Simulation summary

When Rh2 Sb2 Sr1 (#139) is calculated with PBEsol+Gutzwiller, the Gutzwiller mass enhancement m*/m is 1.04, the γ per f.u. (Gutzwiller) is 9.1 mJ/(mol K²) and the r.m.s. on-site magnetic moment per Cartesian component at the largest-moment site (Gutzwiller method) is 1.04 μ_B.